{"compound": "Ti2N", "space_group": "P42/mnm", "system": "Mn migration by the vacancy mechanism, on Ti's site, paired with a vacancy of Ti", "method": "optB86b-vdW on r2SCAN geometries", "remark": "not checked against measurements; activation energies built on it missed their lab check", "migration barrier (within the (001) plane) [eV]": 2.18, "upper bound on the migration barrier (in all three dimensions) [eV]": 2.30, "top of the highest hop in which the guest moves (above the lowest guest-vacancy pair) [eV]": 1.97}
{"compound": "hydroxylated monoclinic HfO₂(1̄11) surface (2.3 terminal OH/nm², 2.3 bridging OH/nm²)", "system": "surface Hf atom (bonded to 6 O, and to N of the adsorbate; 1.5 Å below the adsorbate-free surface's top heavy atom) beside the adsorbed product of the step O-Hf(NEt2)3* + H2O → O-Hf(NEt2)2(OH)* + HNEt2 (earlier: Hf(NEt2)4 binds at O-H and loses NEt2 as HNEt2), coverage 0.76 per nm²", "method": "HSE06 ΔSCF on r2SCAN+rVV10 geometries", "remark": "its lab check passed, but had no case like this; its calibration, in a metal, may not carry over; the product may have lower forms; less sure for a transition metal in a compound", "core-level Hf 4f7/2 binding energy (from the vacuum level of the adsorbate-free surface, calibrated to one measured line) [eV]": 21.44}
{"compound": "bare (111) face of platinum", "system": "reaction HfCp2Me2 → Hf(C5H5)2Me* + Me* (HfCp2Me2 = bis(cyclopentadienyl)dimethylhafnium), 1.07 nm² cell", "method": "r2SCAN+rVV10", "remark": "its electronic state is in doubt", "Bader charge of the reacting Pt atom at the transition state [e]": -0.22, "Bader charge of the reacting Hf atom at the transition state [e]": 2.12, "Bader charge of the reacting C atom at the transition state [e]": -0.22}
{"compound": "solution-phase equilibrium H₃SiO₄⁻ + [Ba(H₂O)₉]²⁺ ⇌ [Ba(H₃SiO₄)(H₂O)₇]⁺ + 2 H₂O (solvent: water)", "system": "ligand, in any protonation state: silicate", "method": "PBE0-D3(BJ)/SMD//B3LYP-D4 with no outer waters", "remark": "the same calculation in ωB97M-V/SMD missed its lab check; the method's mean absolute error on like measurements is 8.8 log units", "log10 of the binding constant at 25 °C": 5.5}